Compound & Theory & Remark & Shortest Ta–Ta interatomic distance [Å] \\
\hline
Σ73 (11 -3 4)[11-2] symmetric tilt grain boundary in bcc Ta & r2SCAN & a lower structure may exist; may depend on the cell's size & 2.55 \\